Compound & Symmetry & System & Functional & Remark & Electron effective mass [m_e] \\
\hline
CdMg$_2$Zn$_2$O$_5$ & C2 & - & DFT-r2SCAN & - & 0.27 \\
SrPb2O2Cl2 & C2/m & - & rVV10 & - & 0.56 \\
SrFeO$_6$I & P312 & - & r2SCAN+rVV10 & not the ground state & 1.16 \\
Ag$_2$HgO$_4$ & I4$_1$/a & - & DFT-r2SCAN & - & 2.18 \\
silver zinc phosphate (AgZnPO$_4$) & I$\bar{4}$ & - & PBEsol+U & - & 0.43 \\
γ-indium(II) selenide & - & isolated sheet, number of layers: 2 & HSE06+D3 & - & 0.17 \\
YLi2RbCl6 & R-3 & - & HISS & doubtful & 1.90 \\
Ga$_4$B$_2$N$_4$AsP & Cm & - & DFT (LDA) & doubtful & 0.22 \\
KRbCa$_2$As$_2$ & P4mm & - & DFT-PBEsol & - & 0.23 \\
Cs$_3$Au$_2$I & C2/c & - & WC & doubtful & 0.74 \\
FrTl2Cl3 & I4/mmm & - & mBEEF & - & 0.61 \\
barium metatantalate (BaTa$_2$O$_6$) & P$\bar{3}$1m & - & DFT-r2SCAN & doubtful & 2.24 \\